{"compound": "Cd6S4SeTe", "space_group": "P3m1", "method": "PET-MAD-S 1.6 (machine-learned potential)", "GH [GPa]": 15.37, "Hill-averaged Young's modulus [GPa]": 42.06, "elastic constant C11 [GPa]": 75.12, "elastic constant C12 [GPa]": 45.74, "elastic constant C13 [GPa]": 38.39, "elastic constant C33 [GPa]": 84.69}
{"compound": "ordered Hg0.5Zn0.5S0.5Se0.5", "space_group": "#25", "method": "MACE-MPA-0 (machine-learned potential)", "GH [GPa]": 18.09, "Hill-averaged Young's modulus [GPa]": 48.61, "ν_VRH": 0.343, "polycrystalline longitudinal sound velocity [km/s]": 3.494, "aggregate shear-wave velocity VS [km/s]": 1.707, "Debye temperature (elastic) [K]": 194.7}
{"compound": "YAlO3", "space_group": "Cc", "method": "MACE-MPA-0 (machine-learned potential)", "GH [GPa]": 40.32, "Hill-averaged Young's modulus [GPa]": 101.5}
{"compound": "SrZrO2Te", "space_group": "#123", "method": "MACE-MPA-0 (machine-learned potential)", "GH [GPa]": 36.20, "Hill-averaged Young's modulus [GPa]": 95.85, "elastic constant C11 [GPa]": 188.2, "elastic constant C12 [GPa]": 98.30, "elastic constant C13 [GPa]": 25.68, "elastic constant C33 [GPa]": 160.6}
{"compound": "ordered Sn1.5Ge1.5As4", "space_group": "#146", "method": "PBE", "GH [GPa]": 14.82, "Hill-averaged Young's modulus [GPa]": 39.03, "elastic constant C11 [GPa]": 59.51, "elastic constant C12 [GPa]": 20.49, "elastic constant C13 [GPa]": 20.97, "elastic constant C33 [GPa]": 77.88}
{"compound": "ordered Mg0.5Zn0.5O", "space_group": "#166", "method": "PET-MAD-S 1.6 (machine-learned potential)", "GH [GPa]": 90.80, "Hill-averaged Young's modulus [GPa]": 231.2, "energy relative to the Cm phase [meV/atom]": -3.95}
{"compound": "beta-indium monoselenide", "space_group": "#194", "method": "LDA", "GH [GPa]": 14.58, "Hill-averaged Young's modulus [GPa]": 37.46, "elastic constant C11 [GPa]": 70.82, "elastic constant C12 [GPa]": 23.65, "elastic constant C13 [GPa]": 13.10}
{"compound": "AgNO3", "space_group": "R-3c", "system": "on the lattice of NaNO3", "method": "LDA", "GH [GPa]": 10.91, "Hill-averaged Young's modulus [GPa]": 31.24, "elastic constant C11 [GPa]": 123.1, "elastic constant C12 [GPa]": 93.03, "elastic constant C13 [GPa]": 72.58}